Computed values

At the DFT-r2SCAN level, an O vacancy with added F near the interface of amorphous HfO2 on amorphous Al2O3 (5.5 Å into the amorphous HfO2 from interface 1) (remark: one site in one model; shallow levels aren't counted; includes a wider rearrangement of the stack) shows a lowest-formation-energy charge state across the whole amorphous HfO2 band gap of 1 e.